DFT (PBE) run on IrNiCuAl3 (space group P4mm), neutral O interstitial, 24-atom cell finished: largest atomic shift in the host crystal = 0.509 Å
DFT (LDA) run on zinc-blende InSb (space group F-43m), neutral Sb interstitial, 32-atom cell finished: largest atomic shift in the host crystal = 2.233 Å
DFT (PBE) run on ordered Zr₀.₂₅Ti₀.₇₅O₂ (space group P1), neutral vacant oxygen site (Va_O) (site 6 of 8), 24-atom cell finished: largest atomic shift in the host crystal = 0.131 Å
DFT (PBEsol) run on Zr3Cu2Zn (space group Fd-3m), neutral O interstitial, 24-atom cell finished: largest atomic shift in the host crystal = 0.037 Å
DFT (PBE) run on lutetium disilicate (Lu₂Si₂O₇) (space group C2/m), neutral oxygen self-interstitial (Oᵢ), 33-atom cell finished: largest atomic shift in the host crystal = 0.469 Å
DFT (PBEsol) run on cobalt distannide (CoSn₂) (space group I4/mcm), neutral tin self-interstitial (Snᵢ), 24-atom cell finished: largest atomic shift in the host crystal = 1.081 Å
DFT (r2SCAN) run on ε-hafnium(II) hydride, neutral interstitial nitrogen (Nᵢ), 24-atom cell finished: largest atomic shift in the host crystal = 0.156 Å
DFT (PBEsol) run on CdZnO2 (space group Pmn21), neutral Cu interstitial, 32-atom cell finished: largest atomic shift in the host crystal = 0.765 Å
DFT (PBE) run on ordered Zr₁.₅Ti₀.₅N (space group Amm2), neutral nitrogen self-interstitial (Nᵢ), 24-atom cell finished: largest atomic shift in the host crystal = 0.175 Å
DFT (PBEsol) run on wurtzite aluminium nitride, neutral interstitial lithium (Liᵢ), 48-atom cell finished: largest atomic shift in the host crystal = 0.147 Å
DFT (PBE) run on zirconium(III) nitride (ZrN) (space group P6₃/mmc), neutral interstitial hydrogen (Hᵢ), 36-atom cell finished: largest atomic shift in the host crystal = 0.046 Å
DFT (PBEsol) run on Zr3TiO8 (space group I-42m), neutral Ti interstitial, 24-atom cell finished: largest atomic shift in the host crystal = 0.240 Å